{"formula": "12.5 cat.% Y + 6.25 cat.% Ge co-doped tetragonal ZrO₂ (P42/nmc) with compensating O vacancies on 3.12% of O sites", "case": "no applied stress, one SQS realization with cell contents Zr₂₆Y₄Ge₂O₆₂", "xc": "r²SCAN+rVV10", "remark": "not checked against measurements", "smallest pseudocubic lattice constant [Å]": 5.105, "bpc (apc ≤ bpc ≤ cpc) [Å]": 5.131, "longest pseudocubic lattice parameter [Å]": 5.154}
{"formula": "amorphous Al2O3 with 7.2 OH per nm²", "case": "MoO2Cl2 adsorbed on a full inhibitor layer of methanesulfonic acid (bound by MeSO3H + OH* → CH3SO3* + H2O; 3.6 per nm²), less one molecule per cell,, 1.11 nm² cell, gas at 10 Pa", "xc": "transition-state theory on optB88-vdW//r²SCAN+rVV10", "remark": "not checked against measurements; one patch of a glass that a learned potential made; the slab has a lower form; with estimated vibrations", "log10 of the fractional coverage of physisorbed or chemisorbed intact molecules in equilibrium with the gas at 400 °C, not counting reactions": -3.9}